Q: What does RPBE//r²SCAN+rVV10 give for the reaction SiMe2(nBu)(NMe2) → C8H20NSi* + H* (by C-H scission; SiMe2(nBu)(NMe2) = butyl(dimethylamino)dimethylsilane) on clean (0001) surface of ruthenium (simulation cell cross-section 1.01 nm²) (remark: not checked against measurements)?
A: The reaction energy (from the separated reactants to the adsorbed products, with the surface annealed) is 0.48 eV.

Q: What does rev-vdW-DF2 give for *CH₃CHO + *O → *CH₃CO + *OH on Mo(110) (remark: not checked against measurements)?
A: The reaction energy (each species adsorbed separately) is 0.55 eV.